{"compound": "Sc-site Ru at the commensurate Al3Sc(111)/TiN(111) heterointerface, Ti-terminated on the TiN side", "system": "solute at an Sc site, 1.3 Å from the interface plane, 0.87 nm² of interface per solute atom, matching 1:4 surface unit cells, rotated 0°, TiN at -3.4% and -3.4% strain", "method": "DFT (r2SCAN)", "remark": "not checked against measurements; an idealized interface, with no sites tried inside the TiN", "segregation energy from a substitutional site in bulk Al3Sc (negative if bound) [eV]": -1.36}